Compound & Case & Functional & Remark & Molecular adsorption energy (negative if bound) [eV] \\
\hline
bare Cu(100) slab & bis(ethylcyclopentadienyl)ruthenium adsorbed on a full inhibitor layer of aniline (bound by aniline → C6H6N* + ½ H2; 3.9 per nm²), 1.01 nm² supercell & r2SCAN+rVV10 & not checked against measurements; crowded by its periodic images & -0.85 \\
bare WC(0001), ending in W & tricarbonyl(trimethylenemethane)ruthenium adsorbed, 0.88 nm² cell & rev-vdW-DF2//r2SCAN+rVV10 & not checked against measurements; the adsorbed molecule has a nearly broken bond & -5.86 \\
amorphous Si₂N₂O surface model with NH₂, OH and NH groups at respective areal densities of 1.7, 3.4 and 3.4 nm⁻² & bis(ethylcyclopentadienyl)ruthenium adsorbed on a full inhibitor layer of (dimethylamino)trimethylsilane (bound by SiMe3(NMe2) + H* → SiC3H9* + C2H7N; 2.5 per nm²), 1.18 nm² supercell & HSE06-D3(BJ)//r2SCAN+rVV10 & not checked against measurements; one patch of a glass that a learned potential made; the slab has a lower form & -0.71 \\
amorphous HfO₂ film surface with an areal OH density of 6.7/nm² & tetrakis(dimethylamido)hafnium adsorbed on a full inhibitor layer of isopropanol (bound by iPrOH + OH* → C3H7O* + H2O; 5.0 per nm²), 1.19 nm² supercell & HSE06-D3(BJ)//r2SCAN+rVV10 & not checked against measurements; one patch of a glass that a learned potential made & -0.77 \\